Simulation summary

* diffusion of the pair of substitutional Al and a vacancy on Si sites along the Σ3 (111)[1-10] symmetric tilt grain boundary in fluorite NiSi2: DFT-r2SCAN (remark: not checked against measurements) defect formation energy at the boundary minus that of the same defect in bulk NiSi2 1.51 eV